1. Sn4Sb3 [No. 166]: r²SCAN vF (rms) 10.63 10⁵ m/s, plasma energy along the a direction 6.11 eV, ωp,b 6.11 eV, Drude plasma frequency for E ∥ c 4.12 eV
2. NbTiS4 [No. 12]: r²SCAN vF (rms) 4.85 10⁵ m/s, plasma energy along the a direction 2.20 eV, ωp,b 4.38 eV, Drude plasma frequency for E ∥ c 3.91 eV, average in-plane plasma frequency (r2SCAN) 4.15 eV